formula & space group & case & experiment & theory & remark & result \\
\hline
PdCoIn$_{4}$ & #123 & - & - & MS-PBEl & - & near-Fermi-level density of states (DOS, window half-width ≈ 0.2 eV) 0.566 states/eV per atom \\
CdMgSTe & #119 & pressurized to 4 GPa & - & DFT-HSE06 & doubtful: the average over energy may be far from the value at the Fermi level itself, and can even change the other way & near-Fermi-level density of states (DOS, window half-width ≈ 0.2 eV) 0.025 states/eV per atom \\
Ag$_{6}$Au$_{2}$In & #71 & lattice fixed to that of Cu$_{2}$Ag$_{6}$In & - & DFT (LDA) & - & near-Fermi-level density of states (DOS, window half-width ≈ 0.2 eV) 0.270 states/eV per atom \\
1T-VTe$_{2}$ & #164 & +1% uniaxial deformation along [0001], cell otherwise fixed & - & DFT (LDA) & - & near-Fermi-level density of states (DOS, window half-width ≈ 0.2 eV) 0.839 states/eV per atom; average Fermi velocity 2.818 10⁵ m/s; spin polarization ratio near the Fermi energy -1.74 %; highest spin moment of any atom 0.482 Bohr magnetons; MAE per unit volume (positive for easy-axis anisotropy) -0.812 MJ/m³; orbital moment of the most magnetic element 0.000 Bohr magnetons \\
MoWCo4Ni2 & Cmmm & - & - & DFT (LDA) & - & near-Fermi-level density of states (DOS, window half-width ≈ 0.2 eV) 1.227 states/eV per atom \\
Ti$_{2}$HfS$_{4}$Se$_{2}$ & #8 & pressurized to 2 GPa & - & DFT (LDA) & - & near-Fermi-level density of states (DOS, window half-width ≈ 0.2 eV) 0.222 states/eV per atom \\
Ti$_{2}$MoCu & #225 & - & - & DFT-r2SCAN & - & near-Fermi-level density of states (DOS, window half-width ≈ 0.2 eV) 0.759 states/eV per atom; average Fermi velocity 3.756 10⁵ m/s \\
rock-salt GaP & #225 & - & - & AM05 & - & near-Fermi-level density of states (DOS, window half-width ≈ 0.2 eV) 0.527 states/eV per atom; average Fermi velocity 8.344 10⁵ m/s \\
Nb$_{4}$W$_{5}$ & #139 & +3.6% uniaxial deformation along [110], cell otherwise fixed & - & vdW-DF2 & - & near-Fermi-level density of states (DOS, window half-width ≈ 0.2 eV) 0.604 states/eV per atom \\
CaSiS3 & Pm-3m & - & - & DFT-PBEsol & - & near-Fermi-level density of states (DOS, window half-width ≈ 0.2 eV) 0.369 states/eV per atom; Hill shear modulus 41.27 GPa; E$_{Hill}$ 104.9 GPa; c$_{11}$ 134.8 GPa; c$_{12}$ 47.14 GPa; c$_{44}$ 39.66 GPa \\
YNiCu & Pmma & +2% biaxial strain in the (100) plane, other dimensions held & - & r2SCAN+rVV10 & - & near-Fermi-level density of states (DOS, window half-width ≈ 0.2 eV) 0.620 states/eV per atom; energy relative to the unstrained structure 8.642 meV per atom; avg. in-plane stress (+ = tension) 3.759 GPa \\
CoAg$_{4}$Cu$_{5}$ & #156 & - & - & MS-PBEl & - & near-Fermi-level density of states (DOS, window half-width ≈ 0.2 eV) 0.380 states/eV per atom; spin polarization ratio near the Fermi energy -20.01 %; highest spin moment of any atom 1.942 Bohr magnetons \\
HfCo3B2 & P6/mmm & on the lattice of VCo3B2 & - & DFT (LDA) & - & near-Fermi-level density of states (DOS, window half-width ≈ 0.2 eV) 0.473 states/eV per atom; highest spin moment of any atom 0.000 Bohr magnetons \\
Lu2ZnNi2 & Immm & - & - & BLYP & - & near-Fermi-level density of states (DOS, window half-width ≈ 0.2 eV) 0.608 states/eV per atom \\
Sr$_{6}$Al$_{2}$O & #225 & - & - & TM & - & near-Fermi-level density of states (DOS, window half-width ≈ 0.2 eV) 1.238 states/eV per atom \\
orthorhombic perovskite SrMoO$_{3}$ & #74 & +4.5% shear, axes [100] and [001] & - & DFT-r2SCAN & doubtful & near-Fermi-level density of states (DOS, window half-width ≈ 0.2 eV) 0.413 states/eV per atom \\
1T-TaTe$_{2}$ & #164 & - & - & SCAN+rVV10 & - & near-Fermi-level density of states (DOS, window half-width ≈ 0.2 eV) 0.570 states/eV per atom; average Fermi velocity 5.332 10⁵ m/s \\
CrAg$_{2}$ & #63 & lattice fixed to that of CrPt$_{2}$ & - & DFT-r2SCAN & - & near-Fermi-level density of states (DOS, window half-width ≈ 0.2 eV) 0.429 states/eV per atom; spin polarization ratio near the Fermi energy 10.01 %; highest spin moment of any atom 3.881 Bohr magnetons \\
Sc$_{2}$Ga$_{3}$ & #71 & +1.5% equibiaxial strain in (100), other strain components zero & - & DFT-r2SCAN & - & near-Fermi-level density of states (DOS, window half-width ≈ 0.2 eV) 0.653 states/eV per atom; energy relative to the unstrained structure 4.775 meV per atom; avg. in-plane stress (+ = tension) 2.868 GPa \\
WRuNi2 & I4/mmm & - & - & DFT (LDA) & - & near-Fermi-level density of states (DOS, window half-width ≈ 0.2 eV) 1.074 states/eV per atom; average Fermi velocity 2.499 10⁵ m/s \\
AlB2-type TaB$_{2}$ & #191 & - & - & AM05 & - & near-Fermi-level density of states (DOS, window half-width ≈ 0.2 eV) 0.332 states/eV per atom; average Fermi velocity 8.762 10⁵ m/s \\
URhAl & #189 & under uniaxial strain of +0.75% in the [0001] direction & unstrained URhAl (ZrNiAl type, P-62m): ordered moment 0.94 μB (for U, polarized neutron diffraction) & DFT-PBEsol & - & near-Fermi-level density of states (DOS, window half-width ≈ 0.2 eV) 1.677 states/eV per atom; spin polarization ratio near the Fermi energy 49.98 %; highest spin moment of any atom 1.567 Bohr magnetons; energy relative to the unstrained structure 0.344 meV per atom; σ$_{uniaxial}$ (tensile > 0) 0.883 GPa \\
Y$_{3}$CuSe$_{6}$ & #2 & +3% uniaxial deformation along [001], cell otherwise fixed & - & DFT (LDA) & - & near-Fermi-level density of states (DOS, window half-width ≈ 0.2 eV) 0.255 states/eV per atom; energy relative to the unstrained structure 5.835 meV per atom; σ$_{uniaxial}$ (tensile > 0) 2.506 GPa \\
Co3PtAl4 & Pmmm & - & - & DFT-PBEsol & - & near-Fermi-level density of states (DOS, window half-width ≈ 0.2 eV) 0.417 states/eV per atom; Hill shear modulus 102.6 GPa; E$_{Hill}$ 261.8 GPa; ν$_{VRH}$ 0.276; polycrystalline P-wave velocity 6.343 km s⁻¹; isotropic aggregate V$_{S}$ 3.529 km s⁻¹ \\